First-principles data

rhombohedral Ir1 O12 Sc6 [R$\bar{3}$], calculated at 300 K | r²SCAN | frequency below which phonons contribute 50% of κ$_{L}$: 69 cm⁻¹ | frequency below which phonons contribute 90% of κ$_{L}$: 225 cm⁻¹
trigonal Ga3 Ge2 Nb1 O14 Sr3 [P321], calculated at 600 K | r²SCAN | frequency below which phonons contribute 50% of κ$_{L}$: 53 cm⁻¹ | frequency below which phonons contribute 90% of κ$_{L}$: 301 cm⁻¹
orthorhombic Cu2 Hg1 S2 Sn1 Te2 [Fmm2], calculated at 300 K | r2SCAN+rVV10 | frequency below which phonons contribute 50% of κ$_{L}$: 27 cm⁻¹ | frequency below which phonons contribute 90% of κ$_{L}$: 90 cm⁻¹
hexagonal Al11 In1 O17 [P6$_{3}$/mmc], calculated at 300 K | r²SCAN | frequency below which phonons contribute 50% of κ$_{L}$: 144 cm⁻¹ | frequency below which phonons contribute 90% of κ$_{L}$: 326 cm⁻¹
TiSn9O20 [C2/m], at 300 K | r²SCAN | frequency below which phonons contribute 50% of κ$_{L}$: 83 cm⁻¹ | frequency below which phonons contribute 90% of κ$_{L}$: 194 cm⁻¹
orthorhombic Pr$_{2}$SiO$_{4}$Te, calculated at 300 K | r²SCAN | frequency below which phonons contribute 50% of κ$_{L}$: 56 cm⁻¹ | frequency below which phonons contribute 90% of κ$_{L}$: 173 cm⁻¹
BaZr3O4F6 [Fm-3m], at 600 K | r²SCAN | frequency below which phonons contribute 50% of κ$_{L}$: 67 cm⁻¹ | frequency below which phonons contribute 90% of κ$_{L}$: 228 cm⁻¹
orthorhombic Ba1 O7 Si2 Zn2 [Cmcm], calculated at 600 K | r²SCAN | frequency below which phonons contribute 50% of κ$_{L}$: 49 cm⁻¹ | frequency below which phonons contribute 90% of κ$_{L}$: 154 cm⁻¹